HfCuGeSi (space group P4/nmm, No. 129) was studied in HSE06, where its volume per atom equals 15.7 Å3/atom.
Within HSE06, BaSrAuSb (space group F-43m, No. 216) is found to have a calculated lowest direct bandgap of 1.365 eV.
Within r²SCAN, Ti2AgAu5 (space group Cmmm) is found to have a calculated density of 14.54 g/cm³, a nearest-neighbor distance averaged over all atoms of 2.821 Å, an a-axis length of 6.086 Å, a b-axis lattice constant of 7.336 Å, a c of 6.079 Å and an average bond length from Au to its 12 closest atoms of 2.899 Å.
Rh<sub>2</sub>CuSn (space group P4/mmm, No. 123) was studied in PBEsol, where its room-temperature resistivity equals 13.5 μΩ-cm.
ScSnIO<sub>6</sub> (space group P312, No. 149) (+2.4% equibiaxial strain in (0001), other strain components zero) was studied in HISS, where its calculated lowest direct bandgap equals 2.941 eV.
Within rVV10, Hf<sub>3</sub>PtSe<sub>8</sub> (space group P-3m1, No. 164) (+0.8% biaxial strain parallel to (0001)) is found to have a volume per atom of 25.2 Å3/atom.
Within PBEsol, ordered In<sub>0.5</sub>Ga<sub>1.5</sub>O<sub>3</sub> (space group R-3, No. 148) (remark: without LO-TO splitting) is found to have a highest-frequency Γ mode without LO–TO splitting of 654 1/cm.
Be3HgS4 (space group P-43m) was studied in PBEsol, where its E<sub>f</sub> equals -0.77 eV atom⁻¹.
Within HSEsol, RaCu2Cl6 (space group Immm) (on the lattice of RaAg2Cl6) (remark: doubtful: it relaxed to a cell whose proportions differ from the given one's by over 8%) is found to have a calculated bandgap of 0.00 eV.
Pb<sub>4</sub>SSe<sub>2</sub>Te (space group P2/m, No. 10) (+0.8% biaxial strain parallel to (001)) was studied in optB88-vdW, where its calculated bandgap equals 0.41 eV.
In experiments on BaCO3 (witherite, Pnma), the refractive index is 1.6 (powder, pigment, direction-averaged). monoclinic BaCO<sub>3</sub> was studied in HSE06+BSE, where its E<sub>b</sub> (lowest direct exciton) equals 2.567 eV and its refractive index at 589 nm including excitonic effects equals 1.729.
Within r²SCAN, Mg<sub>5</sub>Ti<sub>3</sub> (space group I4/mmm, No. 139) is found to have a calculated density of 2.795 g/cm³, a nearest-neighbor distance averaged over all atoms of 2.933 Å, an a-axis length of 4.143 Å, a c of 18.36 Å and an average first-shell bond length around the Ti site of 3.152 Å.